DFT results

When La2VNiO6 (space group R-3) is calculated with HSE06 (remark: not the ground state), the magnetization M is 0.30 μB per atom. When monoclinic ordered Sc2MnFeSi1.5Ge0.5 (space group Pm, no. 6) (+3% biaxial strain in the (010) plane) is calculated with PBEsol, the magnetization M is 0.39 μB per atom. We ran r2SCAN on CrCo4Rh2Pd (space group P-4m2) (on the lattice of CrIr4Rh2Pd) and found that its magnetization M is 1.49 μB per atom. When monoclinic neptunium disilicide (space group C2/c, no. 15) (+3.6% uniaxial strain along [010]) is calculated with LDA, the magnetization M is 0.00 μB per atom. We ran HSE03 on YCo2Mg3 (space group P6/mmm) and found that its magnetization M is 0.56 μB per atom. We ran r2SCAN+rVV10 on monoclinic TiCr2S6 (space group C2/m, no. 12) and found that its magnetization M is 0.50 μB per atom. When HfFe5 (space group F-43m) (-1% biaxial strain in the (001) plane) is calculated with LDA, the magnetization M is 1.50 μB per atom. When tetragonal MoPd4Ni3 (space group I4/mmm, no. 139) (at 6 GPa) is calculated with r2SCAN, the magnetization M is 0.20 μB per atom.